Calculated properties

At the r2SCAN+rVV10 level, rhombohedral InCdPSe (R3m, rhombohedral) shows a formation energy of -0.5 eV/atom.